Interstitial Pd in cubic La2O3 [Ia-3] was studied in DFT-r2SCAN (remark: the guest may have taken a host atom's site), where its Bader charge of the Pd atom in charge state -2 equals -0.95 e. A top Pd atom (originally bonded to 4 Cl) carrying 2 C2H5 (the surface has 2 Cl fewer) on α-PdCl2(110) (lateral cell area of 1.55 nm²) was studied in r2SCAN+rVV10 (remark: a state may be metastable), where its Bader charge of the Pd atom equals 0.53 e, its Q_Bader(ligands, total) equals -0.02 e, its outward atomic displacement of Pd equals -0.03 angstrom, its shortest Pd–surface bond length equals 2.32 angstrom and its residual coordination number of the Pd atom to the surface equals 2. An interstitial palladium atom (Pd_i) in zinc blende cadmium telluride was studied in r2SCAN+rVV10, where its Bader charge of the Pd atom in charge state +1 equals -0.19 e and its Bader charge of the Pd atom in charge state 0 equals -0.28 e.